We ran r2SCAN+rVV10 on ordered PbS$_{0.25}$Se$_{0.5}$Te$_{0.25}$ (Pm, monoclinic) and found that its mean electron mass is 0.15 electron masses.
We ran PBE on ordered AlP$_{0.5}$As$_{0.5}$ (R3m, rhombohedral) and found that its mean electron mass is 0.32 electron masses.
When ordered Ge$_{0.5}$Si$_{0.5}$O$_{2}$ (Pc, monoclinic) (+1.5% [010] uniaxial strain, lateral dimensions fixed) is calculated with PBE, the mean electron mass is 0.63 electron masses.
When ordered CdS$_{0.5}$Se$_{0.5}$ (P3m1, trigonal) ((0001)-plane biaxial strain: +1%) is calculated with PBE+D4, the mean electron mass is 0.08 electron masses.
We ran r²SCAN on Zr$_{2}$Pb$_{4}$Sb$_{2}$O$_{13}$ (Imm2, orthorhombic) (at p = 3 GPa) and found that its mean electron mass is 0.36 electron masses.
When ordered Ga$_{0.5}$Al$_{0.5}$BN$_{2}$ (Amm2, orthorhombic) (+2% [100] uniaxial strain, lateral dimensions fixed) is calculated with LDA (remark: doubtful), the mean electron mass is 0.47 electron masses.
When PbGeHf2O6 (P4/mmm) is calculated with PBEsol (remark: doubtful), the mean electron mass is 0.28 electron masses.
We ran r²SCAN on Sc$_{2}$AsPO$_{8}$ (I$\bar{4}$m2, tetragonal) ((001)-plane biaxial strain: -0.75%) and found that its mean electron mass is 0.89 electron masses.
We ran PBEsol on PbSb2O6-type CaSb2O6 (P-31m) (+2.4% biaxial strain in the (10-10) plane, other dimensions held) and found that its mean electron mass is 0.39 electron masses.
When ordered In$_{0.5}$Al$_{0.5}$P (R3m, rhombohedral) ([11$\bar{2}$0] axis strained uniaxially by +1.2%) is calculated with r2SCAN+rVV10, the mean electron mass is 0.37 electron masses.
We ran r²SCAN on Hg$_{2}$Zn$_{5}$SeTe$_{6}$ (Imm2, orthorhombic) and found that its mean electron mass is 0.08 electron masses.
We ran rVV10 on Zn$_{2}$Sn$_{3}$MgO$_{6}$ (P3m1, trigonal) and found that its mean electron mass is 0.65 electron masses.
When H$_{2}$CdSnO$_{4}$ (Pm, monoclinic) is calculated with mBJ, the mean electron mass is 0.36 electron masses.
When ordered BaZr$_{0.5}$Ti$_{0.5}$O$_{3}$ (Amm2, orthorhombic) ([100] axis strained uniaxially by -1%) is calculated with PBE, the mean electron mass is 0.72 electron masses.
We ran LDA on ZrSiO$_{4}$ (P4/nbm, tetragonal) (remark: doubtful) and found that its mean electron mass is 1.91 electron masses.
We ran PBEsol+D3 on ordered Ga$_{0.4}$Al$_{0.6}$P$_{0.6}$As$_{0.4}$ (R3m, rhombohedral) ((0001)-plane biaxial strain: -1.5%) and found that its mean electron mass is 0.34 electron masses.
We ran BLYP+D3(BJ) on theta-Al$_{2}$O$_{3}$ ([010] axis strained uniaxially by +1.6%) and found that its mean electron mass is 0.40 electron masses.
We ran PBE on Al$_{2}$LuLaO$_{6}$ (I$\bar{4}$2m, tetragonal) (at p = 1.5 GPa) and found that its mean electron mass is 0.74 electron masses.
We ran GLLB-SC on α-quartz SiO$_{2}$ (at p = 16 GPa) and found that its mean electron mass is 0.49 electron masses. When SiO2 (amorphous) is measured, the electron mass is 0.5 m_e (film, tunnelling effective mass, thermally grown thin oxide, Fowler-Nordheim tunnelling).
When beta-Si3N4 (P63/m) (+1.6% uniaxial strain along [0001]) is calculated with GLLB-SC, the mean electron mass is 0.41 electron masses. Measurements on Si3N4 (amorphous) find an electron mass of 0.5 m_e (film, approximate value).
When h-BN is calculated with LDA, the mean electron mass is 0.51 electron masses.
When AgInRbKCl$_{6}$ (F$\bar{4}$3m, cubic) is calculated with mBJ, the mean electron mass is 0.41 electron masses.
When TiLa$_{2}$O$_{5}$ (Pnma, orthorhombic) ([100] axis strained uniaxially by -2%) is calculated with PBE, the mean electron mass is 2.49 electron masses.
When a 2D form of GeTe is calculated with LDA, the mean electron mass is 0.10 electron masses.
When ordered Hf$_{0.5}$Zr$_{0.5}$S$_{2}$ (P$\bar{3}$m1, trigonal) ([1$\bar{1}$00] axis strained uniaxially by -1.6%) is calculated with PBE+D3(BJ), the mean electron mass is 0.52 electron masses.
When InScS3 (P63/mmc) is calculated with PBEsol, the mean electron mass is 1.06 electron masses.
When MoSeTe (Pm, monoclinic) ((001)-plane biaxial strain: -0.8%) is calculated with vdW-DF-C09 (remark: doubtful), the mean electron mass is 0.55 electron masses.
We ran mBJ on 8H-ZnS and found that its mean electron mass is 0.27 electron masses. Measurements on ZnS (phase not stated) find an electron mass of 0.28 m_e (300 K).
When ZrSi$_{3}$O$_{8}$ (P3m1, trigonal) is calculated with BLYP, the mean electron mass is 0.71 electron masses.
We ran PBE on ordered Hg$_{0.5}$Cd$_{0.5}$CO$_{3}$ (R$\bar{3}$, rhombohedral) ((0001)-plane biaxial strain: +4.5%) and found that its mean electron mass is 0.52 electron masses.
When AlScO$_{3}$ (I4/mcm, tetragonal) is calculated with SCAN, the mean electron mass is 1.17 electron masses.
When SnSi4C5 (R3m) (+4.5% shear strain between [1-100] and [0001]) is calculated with LAK, the mean electron mass is 0.41 electron masses.